Simulation summary

Calculations on CsRb2SbF6 (R3) with CAM-B3LYP yield a minimum optical phonon frequency ω_min at the Γ point (imaginary modes negative) of 61.52 cm-1. Calculations on AuAg3 (I4/mmm) (-2% (001) biaxial strain) with DFT-PBEsol yield a minimum optical phonon frequency ω_min at the Γ point (imaginary modes negative) of 96.37 cm-1. Calculations on TaPt8 (I4/mmm) (-1.6% uniaxial strain along [100]) with EAM (force field) yield a minimum optical phonon frequency ω_min at the Γ point (imaginary modes negative) of 74.77 cm-1. With DFT-PBEsol, we obtain for TaIrRhNi (Pmmm) a minimum optical phonon frequency ω_min at the Γ point (imaginary modes negative) of 119.6 cm-1, a total EPC strength λ of 0.281 and an average distance an electron travels between collisions at 300 K of 6.853 nm.